Calculated properties

Within rev-vdW-DF2, CHC(O)O/Rh(111) is found to have a shortest bond from adsorbate C to surface Rh of 2.04 Å, a shortest bond from adsorbate O to surface Rh of 2.00 Å, a C-H bond length within the adsorbate of 1.11 Å, a C-C bond length within the adsorbate of 1.51 Å and a longest C-O bond length within the adsorbate of 1.33 Å.